Calculated properties

CoCuIn3 in P3m1, trigonal by DFT (r2SCAN) → D(E) averaged from about 0.2 eV below to about 0.2 eV above EF 0.369 states/eV per atom
K2VS2O7 in P2_12_12, orthorhombic by DFT (r2SCAN) → largest local spin magnetic moment μ_spin 2.650 μ_B
Cd4NiSe5 in R3m, rhombohedral, under an applied pressure of 2 GPa by DFT-LDA → D(E) averaged from about 0.2 eV below to about 0.2 eV above EF 0.299 states/eV per atom, spin polarization ratio near the Fermi energy -7.47 %, largest local spin magnetic moment μ_spin 0.551 μ_B
Al4Te2SeS in P3m1, trigonal by DFT-LDA → theoretical band gap 0.8 eV
Fe2Co4PbSi in R-3m, +1% biaxial strain in the (0001) plane by DFT (PBE) → length of lattice vector a 4.080 Å, c-axis length 21.31 Å, volumetric mass density 9.446 g/cc, mean nearest-neighbour distance 2.375 Å, minimum distance from Si to its nearest neighbors 2.254 Å, longest center-to-vertex distance in the Si coordination polyhedron 2.465 Å
YBiV2O8 in I-4m2, tetragonal, (110) biaxial strain, ε = -3% by DFT (PBEsol) → length of lattice vector a 7.260 Å, c-axis length 6.138 Å, volumetric mass density 5.431 g/cc, mean nearest-neighbour distance 1.814 Å, minimum distance from V to its nearest neighbors 1.704 Å, longest center-to-vertex distance in the V coordination polyhedron 1.710 Å
TaNbCo6 in P4/mmm, tetragonal, uniaxial [001] strain of +4.5% by DFT (PBEsol) → average lateral strain -1.328 %
TiZrGe2 in P-6m2, hexagonal by DFT-LDA → V/N 17 Å^3/atom
BiSbTe3, 2D form by DFT (PBE) → valence band maximum below the vacuum level 5.2 eV
AlB3P4 in Amm2, orthorhombic by HSE06@PBE → theoretical smallest direct gap 1.296 eV
VNbSe4 in P2_1/c, monoclinic by DFT (r2SCAN) → ⟨dNN⟩ (Se site, 3-fold coordination) 2.558 Å
WPtSe4 in Pmn2_1, orthorhombic by rev-vdW-DF2 → D(E) averaged from about 0.4 eV below to about 0.4 eV above EF 0.551 states/eV per atom
W2Se3S, 2D form by DFT (PBE) → valence band maximum below the vacuum level 5.2 eV
Hf2ZrMoN4 in P4mm, tetragonal by PET-OMat-S (machine-learned potential) → shear modulus (VRH average) 100.2 GPa, E_VRH 265.5 GPa, elastic tensor component C11 394.9 GPa, elastic tensor component C12 265.3 GPa, elastic tensor component C13 114.4 GPa, elastic tensor component C33 507.3 GPa
Zr2W3N5 in R-3m, at 20 GPa by MACE-MPA-0 (machine-learned potential) (remark: doubtful: it relaxed to a cell whose proportions differ from the given one's by over 8%) → V/N 10 Å^3/atom
Al5P4Sb in I-4, tetragonal by PET-OMat-S (machine-learned potential) → V/N 22 Å^3/atom
Ca3BiPO8 in R3m, rhombohedral by PBEsol+D3(BJ) → theoretical band gap 1.5 eV
Bi2RuFeO6 in R3, rhombohedral, (0001) biaxial strain, ε = -1% by DFT (PBE) → spin polarization ratio near the Fermi energy 32.01 %, largest local spin magnetic moment μ_spin 3.565 μ_B
WSTe in P-3m1, trigonal by PBE+D3(BJ) → length of lattice vector a 3.321 Å, c-axis length 12.98 Å, volumetric mass density 9.203 g/cc, mean nearest-neighbour distance 2.523 Å
ScTeCl, 2D form by DFT-LDA → lowest zone-center optical phonon frequency (negative if imaginary) 32.07 1/cm
TiTaCo6 in P4/mmm, -3% uniaxial strain along [100] by EAM (force field) → V/N 12 Å^3/atom
cubic CaTiO3 by PET-OMAD-S (machine-learned potential) (remark: without LO-TO splitting) → highest Γ-point phonon frequency 574 1/cm
HgZnSeTe in P2, monoclinic, (001) biaxial strain, ε = -3% by DFT (PBEsol) → strain energy per atom 9.905 meV/atom, average in-plane stress (tensile positive) -2.116 GPa
ZrTi2N3 in Cmmm, orthorhombic by DFT (PBE) (remark: doubtful: it includes the strain energy of another functional's geometry) → ΔHf -1.7 eV atom⁻¹